Simulation summary

Within r²SCAN+rVV10, Mo2Re2S7Se [P3m1] is found to have a calculated electronic band gap of 0.00 eV.
A sheet of cupric chloride (-3% uniaxial strain in its plane, at right angles to a shortest lattice vector) was studied in PBEsol+U (remark: doubtful: it relaxed to a cell whose proportions differ from the given one's by over 8%), where its net spin moment equals 0.33 Bohr magnetons per atom.
Within PET-OMAD-S (machine-learned potential), Mo₆PtAl [No. 200] is found to have a formation energy of -0.22 eV atom⁻¹.
Within PBE, GeSn₃O₈ [No. 65] is found to have a hole conductivity effective mass (directional harmonic mean) of 1.489 mₑ.